First-principles data

crystal	system	method	remark	Hf 4f7/2 core-level binding energy (CLBE, from the surface's pre-adsorption vacuum level, aligned to one measured peak) [eV]
bare m-HfO2(-111) surface	surface Hf atom (bonded to 6 O, and to O of the adsorbate; 1.3 Å below the adsorbate-free surface's top heavy atom) beside intact adsorbed AlMe2(OiPr), adsorbed at an areal density of 0.76/nm²	r2SCAN ΔSCF on r2SCAN+rVV10 geometries	its lab check passed, but had no case like this; its calibration, in a metal, may not carry over; less sure for a transition metal in a compound	21.63